Computed values

compound, symmetry, system, functional, remark, result
GaAlNAs, Pmm2, -, revPBE+D3(BJ), doubtful, average DOS within approximately ±0.4 eV of the Fermi level 0.127 states/eV per atom
Al₉Nb₂Ta, Immm, "v_Nb× center, periodic cell with 36 atoms", DFT-r2SCAN, -, average DOS within approximately ±0.4 eV of the Fermi level 0.200 states/eV per atom
Al₂InN₂P, P3m1, "v_P× center, periodic cell with 24 atoms", DFT-r2SCAN, -, average DOS within approximately ±0.4 eV of the Fermi level 0.118 states/eV per atom
InCu₂Ag₃, P-6m2, -, DFT-PBEsol, -, average DOS within approximately ±0.4 eV of the Fermi level 0.294 states/eV per atom
Pt₂S₂SeTe, P3m1, "Se_Te× center, periodic cell with 24 atoms", rev-vdW-DF2, -, average DOS within approximately ±0.4 eV of the Fermi level 0.248 states/eV per atom
In₄NSb₃, P-4m2, -, DFT-PBE, -, average DOS within approximately ±0.4 eV of the Fermi level 0.227 states/eV per atom
NbHfS₄, P-3m1, "Sb_Nb center, substituted fraction x = 1/4", DFT-PBE, -, average DOS within approximately ±0.4 eV of the Fermi level 0.238 states/eV per atom
WMoSi₄, Cmmm, "Mo_W× center, periodic cell with 36 atoms", DFT (LDA), -, average DOS within approximately ±0.4 eV of the Fermi level 0.127 states/eV per atom
TiN, P6₃/mmc, "v_N× center, periodic cell with 36 atoms", DFT-PBEsol, -, average DOS within approximately ±0.4 eV of the Fermi level 0.383 states/eV per atom
Ag₃NaF₄, Pm-3m, -, PBE+D3(BJ), doubtful, average DOS within approximately ±0.4 eV of the Fermi level 0.089 states/eV per atom
Al₂ZrHf₅N₂, Cm, "v_Hf× center (site 2 of 5), periodic cell with 30 atoms", DFT-PBEsol, -, average DOS within approximately ±0.4 eV of the Fermi level 0.547 states/eV per atom
perovskite AlTi₃C, -, "Ge_Al center, substituted fraction x = 1/8", DFT-PBEsol, -, average DOS within approximately ±0.4 eV of the Fermi level 0.665 states/eV per atom
PbTa₃, Pm-3n, -, DFT-PBE, doubtful, average DOS within approximately ±0.4 eV of the Fermi level 0.877 states/eV per atom
R8 Ge, R-3, -, DFT (LDA), -, average DOS within approximately ±0.4 eV of the Fermi level 0.153 states/eV per atom
Ti₂LiS₄, Fd-3m, -, rVV10, doubtful, average DOS within approximately ±0.4 eV of the Fermi level 0.496 states/eV per atom
C49 HfSi₂, -, "Cᵢ× center, periodic cell with 30 atoms", DFT-PBEsol, -, average DOS within approximately ±0.4 eV of the Fermi level 0.290 states/eV per atom
Ga₄Mn, R-3m, "Fe_Mn center, substituted fraction x = 1/6", DFT-PBE, -, average DOS within approximately ±0.4 eV of the Fermi level 0.421 states/eV per atom; electron spin polarization in an energy window around E_F -11.20 %; cell spin magnetic moment 0.156 Bohr magnetons; largest on-site spin moment 1.385 Bohr magnetons
InPd₂Sb, P4/mmm, -, PW91, -, average DOS within approximately ±0.4 eV of the Fermi level 0.390 states/eV per atom
HfZrTa2Se8, P2/m, "As substituting for Se (next to 2 Hf and 1 Ta), 6.25% As", r2SCAN+D3(BJ), -, average DOS within approximately ±0.4 eV of the Fermi level 0.350 states/eV per atom
Si₃C, R-3m, "P_Si center (next to 3 C), dopant: P, 4.17%", DFT (LDA), -, average DOS within approximately ±0.4 eV of the Fermi level 0.251 states/eV per atom
Sn₄GeSi₃, Pm, "Sb_Sn center (next to 1 Ge and 3 Si), dopant: Sb, 25%", DFT (LDA), -, average DOS within approximately ±0.4 eV of the Fermi level 0.274 states/eV per atom
Ta₄BC, P4/mcc, "tantalum-site vanadium, substituted fraction x = 1/16", r2SCAN+SOC, "doubtful: the cells may differ in a second way, such as a distortion that only some of them made, so their differences needn't come from the stated change", average DOS within approximately ±0.4 eV of the Fermi level 0.433 states/eV per atom
Cu₂Sc, I4/mmm, -, revPBE, -, average DOS within approximately ±0.4 eV of the Fermi level 0.397 states/eV per atom
CdSn₃SeTe₃, Pmmm, -, optB88-vdW, -, average DOS within approximately ±0.4 eV of the Fermi level 0.178 states/eV per atom